Crystal	System	Theory	Remark	ω_harm (intensity-weighted mean) [cm⁻¹]
SiO2(101) (α-cristobalite, 4.9 single silanols/nm²)	band of the antisymmetric C-H stretch of CH3 bonded to O (6 modes per cell) at the reacting site before the step O-Hf(OMe)3* → O-HfH(OMe)2* + H2C=O (earlier: Hf(OMe)4 monomer binds at O-H and loses OMe as MeOH), 1.6 nm² cell	rev-vdW-DF2	such values missed their lab check in r2SCAN+rVV10	2975